| crystal | space group | method | result |
|---|---|---|---|
| BaCaSn2O6 | P4mm | SCAN | me* 0.19 m_0 |
| Cu2ZrWO6 | R-3 | DFT (PBE) | theoretical band-gap energy 0.48 eV |